First-principles data

[ωB97M-V//ωB97X-D3(BJ)] gas-phase dissociation TaO(OMe)2⁻ → Ta(OMe)2⁻ + O (remark: not checked against measurements; a ground state's spin is unsure): energy change on dissociation at 0 K = 8.26 eV
[ωB97M-V//ωB97X-D3(BJ)] gas-phase dissociation tBuCl⁺ → tBu⁺ + Cl, parent molecule: tert-butyl chloride (remark: not checked against measurements; the ion is at best metastable): energy change on dissociation at 0 K = -0.09 eV
[ωB97M-V//ωB97X-D3(BJ)] gas-phase fragmentation of the Ba(OH)2⁻ anion to Ba(OH)⁻ and neutral OH (remark: not checked against measurements): energy change on dissociation at 0 K = 4.13 eV
[ωB97M-V//ωB97X-D3(BJ)] unimolecular dissociation pathway SiCl3(NCO)⁻ → NCO⁻ + SiCl3 in vacuum (remark: not checked against measurements): energy change on dissociation at 0 K = 2.28 eV
[ωB97M-V//ωB97X-D3(BJ)] gas-phase dissociation InCpCl2⁺ (rearranged) → InCl2⁺ + Cp (remark: not checked against measurements): energy change on dissociation at 0 K = 1.87 eV
[ωB97M-V//ωB97X-D3(BJ)] gas-phase dissociation SnF4(NHMe2)⁺ (in loosely held pieces) → SnF4⁺ + HNMe2 (remark: not checked against measurements): energy change on dissociation at 0 K = 6.20 eV
[ωB97M-V//ωB97X-D3(BJ)] unimolecular decomposition of the free CoI(CO)3 cation to I + Co(CO)3⁺ (remark: not checked against measurements; far from the other functionals; a ground state's spin is unsure): energy change on dissociation at 0 K = 1.05 eV
[ωB97M-V//ωB97X-D3(BJ)] gas-phase dissociation CF3COMe⁻ → CF3CO⁻ + CH3, parent molecule: 1,1,1-trifluoroacetone (remark: not checked against measurements): energy change on dissociation at 0 K = 2.39 eV
[ωB97M-V//ωB97X-D3(BJ)] the gas-phase dissociation InBr3(NCMe)⁺ → InBr3 + MeCN⁺, NCMe: acetonitrile (remark: not checked against measurements): energy change on dissociation at 0 K = 3.58 eV
[ωB97M-V//ωB97X-D3(BJ)] CoF3⁻(g) → CoF2⁻(g) + F(g) (remark: not checked against measurements): energy change on dissociation at 0 K = 4.82 eV
[ωB97M-V//ωB97X-D3(BJ)] gas-phase dissociation WOCl4(NHMe2)⁻ → WOCl3(NHMe2) + Cl⁻ (remark: not checked against measurements): energy change on dissociation at 0 K = 2.12 eV
[ωB97M-V//ωB97X-D3(BJ)] the gas-phase dissociation AlCl2(dmae)⁺ → AlCl(dmae)⁺ + Cl, dmae: 2-dimethylaminoethoxo (remark: not checked against measurements): energy change on dissociation at 0 K = 1.67 eV
[ωB97M-V//ωB97X-D3(BJ)] WHF4⁺ + F dissociation channel of the isolated, rearranged WHF5⁺ ion (remark: not checked against measurements): energy change on dissociation at 0 K = 4.41 eV
[ωB97M-V//ωB97X-D3(BJ)] gas-phase dissociation Nb(O)Me3⁻ → NbMe3⁻ + O (remark: not checked against measurements): energy change on dissociation at 0 K = 7.97 eV
[ωB97M-V//ωB97X-D3(BJ)] breakup of free C2H3Cl⁻ (a cluster of weakly interacting fragments) into the CHCl⁻ anion and neutral CH2, parent molecule: chloroethylene (remark: not checked against measurements; the ion is at best metastable): energy change on dissociation at 0 K = 5.72 eV
[ωB97M-V//ωB97X-D3(BJ)] gas-phase dissociation SnH3Ph⁻ → SnH3⁻ + Ph (remark: not checked against measurements; the ion is at best metastable): energy change on dissociation at 0 K = 1.14 eV
[ωB97M-V//ωB97X-D3(BJ)] unimolecular decomposition of gaseous Ti(OH)⁺ to OH⁺ and atomic titanium (remark: not checked against measurements; a ground state's spin is unsure): energy change on dissociation at 0 K = 11.00 eV
[ωB97M-V//ωB97X-D3(BJ)] unimolecular decomposition of the free TiF2(OH) cation to F + TiF(OH)⁺ (remark: not checked against measurements): energy change on dissociation at 0 K = 4.86 eV
[ωB97M-V//ωB97X-D3(BJ)] Mo(C6H6)⁻(g) → Mo⁻(g) + C6H6(g) (remark: not checked against measurements): energy change on dissociation at 0 K = 0.91 eV
[ωB97M-V//ωB97X-D3(BJ)] HCOF⁻(g) → HCO(g) + F⁻(g) (remark: not checked against measurements; the ion is at best metastable): energy change on dissociation at 0 K = 1.21 eV
[ωB97M-V//ωB97X-D3(BJ)] breakup of the free negative ion OsF⁻ into atomic osmium and F⁻ (remark: not checked against measurements; includes a large, rough spin-orbit shift): energy change on dissociation at 0 K = 2.63 eV
[ωB97M-V//ωB97X-D3(BJ)] gas-phase dissociation AlH3(NCMe)⁺ → AlH2(NCMe) + H⁺, NCMe: acetonitrile (remark: not checked against measurements): energy change on dissociation at 0 K = 8.37 eV
[ωB97M-V//ωB97X-D3(BJ)] the gas-phase dissociation [(Cu(iPr-amd))2]⁺ → Cu(iPr-amd)⁺ + Cu(iPr-amd), iPr-amd: N,N'-diisopropylacetamidinato (remark: not checked against measurements; the double hybrid and the other functionals disagree): energy change on dissociation at 0 K = 4.52 eV
[ωB97M-V//ωB97X-D3(BJ)] gas-phase dissociation PdMe⁻ → Pd + CH3⁻ (remark: not checked against measurements): energy change on dissociation at 0 K = 2.52 eV